First-principles data

1. reaction of adsorbed N2H4 with adsorbed F to give adsorbed NH2NH and adsorbed HF on Rh(111) pre-covered with 9.9 F atoms per nm², surface cell area 1.01 nm²: harmonic transition-state theory on rev-vdW-DF2 (remark: this method missed its lab check on clean surfaces' barriers; an adsorbed state may be short-lived) log10 of the reverse rate coefficient in s⁻¹ per surface site at 300 °C, for unit coverages of the reacting species 6.5
2. rock-salt magnesium monoxide, N–F complex (N_O–F_O), charge +1, spin 1/2, about C2 symmetry, nucleus: O with 6 Mg at 2.09 to 2.12 Å, 2.97 Å from the atom with the most spin, mean of 2 alike: PBEsol on HSE06 geometries isotropic ¹⁷O HFCC -4.26 MHz, ¹⁷O dipolar hyperfine coupling T (A∥ = a_iso + 2T) -6.47 MHz, ¹⁷O quadrupole coupling constant -0.57 MHz, N↑ − N↓ in the atom's Voronoi cell 0.039 electrons
3. luzonite Ga3AlAs4 (P-43m), Mn on Al's site, an ordered alloy: DD-RSH-CAM Mn–As nearest-neighbour bond length for charge 0 2.53 Å, off-centre displacement of the Mn atom at charge 0 0.01 Å, Mn–As nearest-neighbour bond length for charge -1 2.54 Å, off-centre displacement of the Mn atom at charge -1 0.00 Å
4. NF3 on the bare (0001) facet of hexagonal La2O3, coverage 0.83 × 10¹⁴ cm⁻², molecular state: r2SCAN+rVV10 (remark: at best metastable, as a reacted form is lower in r2SCAN+rVV10) adsorbate net charge from Bader analysis -0.02 e, adsorbate-induced shift of the vacuum level -0.01 eV
5. polar orthorhombic (Pca21) Hf0.5Zr0.5O2 with Y on 6.25% of the cation sites and Ta on 6.25% of the cation sites, clamped to the polar phase's (001) plane at 0% biaxial strain, in its own lowest orientation, one quasi-random Hf14Zr14Y2Ta2O64 cell: HSE06 on r2SCAN+rVV10 geometries (remark: not checked against measurements) offset of the highest occupied level from that of the polar Pca2_1 film, aligned at the anions 0.00 eV, CBM position referenced to the CBM of the polar Pca21 film, using anion alignment 0.00 eV
6. non-crystalline In-Zn oxide of metal composition In:Zn = 1:3, O atom (of a hydroxyl; neighbours Zn at 1.97 Å (which has 4 O), Zn at 2.07 Å (4 O), In at 2.27 Å (5 O); H at 0.969 Å; 0.97 Å from the defect) at interstitial H (charge +1; as a hydroxyl; nearest metals Zn at 2.4 Å, Zn at 2.5 Å, Zn at 2.7 Å, In at 2.8 Å and Zn at 3.0 Å), broadened by 1 eV, energy scale aligned to the experimental peak of ZnO: r2SCAN with half a core hole (remark: not checked against measurements; a learned potential made the glass) peak absorption cross section at the oxygen K edge (1st peak out of 3) 1.15 Mb, X-ray absorption cross-section σ at the 2nd of 3 O K-edge peaks 1.19 Mb, O K-edge absorption cross section at the 3rd of 3 peaks 0.66 Mb
7. GaN(10-10)-supported Mn_4 cluster (bare support), best structure from the search, no reaction with the substrate: HSE06+D3(BJ)//r2SCAN+rVV10 (remark: the same calculation in r2SCAN+rVV10 missed its lab check; the intact adatom is only metastable; a much lower form may have been missed; the flat form isn't level) −E_form per atom of the adsorbed cluster, relative to isolated adatoms (positive = stable) 0.18 eV
8. TiSi2 (Cmcm), free-standing 1.82 nm thick (110) film, 32 atomic layers, both faces Si-terminated and cut 0.40 Å above the next Si layer, 300 K, current along [001]: RPBE on rescaled r2SCAN geometries (remark: not checked against measurements) Sharvin conductance per unit width 6.27 G₀/nm, area-normalized ballistic conductance 0.264 ×10¹⁵ S/m², conductance per unit cross section relative to bulk in the ballistic limit 0.722, σ/σ_bulk (same constant τ) 0.399